First-principles data

Crystal  Space group  Theory  Result
FeNb₂B₂  P4/mbm  r²SCAN  second-order elastic constant C11 416 GPa; second-order elastic constant C12 137 GPa; second-order elastic constant C13 176 GPa; second-order elastic constant C33 421 GPa; second-order elastic constant C44 218 GPa; second-order elastic constant C66 185 GPa
CrSrAsO₆  P312  r²SCAN+U  main component Vzz of the EFG tensor at Sr -3.87 ×10²¹ V/m²; EFG asymmetry parameter η at the Sr site 0.00; modulus of the strontium nuclear quadrupole coupling e²Qq/h 28.5 MHz; highest NQR transition frequency for Sr 4.75 MHz; main component Vzz of the EFG tensor at Cr -10.3 ×10²¹ V/m²; EFG asymmetry parameter η at the Cr site 0.00
Ac2NpPuN6  P21/c  r²SCAN  neptunium 5f occupation number per atom 3.9; mean energy of the filled neptunium 5f states measured from the valence band edge -1.40 eV; plutonium 6d occupation number per atom 1.8; mean energy of the filled plutonium 6d states measured from the valence band edge -3.46 eV; plutonium 5f occupation number per atom 5.0; mean energy of the filled plutonium 5f states measured from the valence band edge -1.64 eV
Mo₂Nb₄Ta₃  C2/m  r²SCAN  width of the photon-energy range with hyperbolic dispersion 0.00 eV; average imaginary part of the interband relative permittivity (800–2500 nm) 30